TM run on rhombohedral AlGa2B2N5 (No. 160) finished: computed band gap = 2.70 eV